Calculations on BaPdWO<sub>6</sub> (space group P312) with DFT (r2SCAN) yield a Kurtz–Perry effective second-harmonic generation coefficient d<sub>KP</sub> of 2.42 pm/V, a max. d<sub>SHG</sub> (all polarizations parallel) of 3.50 pm/V and a Miller δ of 0.036 pm/V.

Calculations on ZrPtGe (space group F-43m) (at 600 K) with DFT (r2SCAN) yield a median phonon MFP for thermal transport of 29 nm, a median v<sub>g</sub> of heat-carrying phonons of 2.4 km s⁻¹ and a median relaxation time of heat-carrying phonons of 9.8 ps.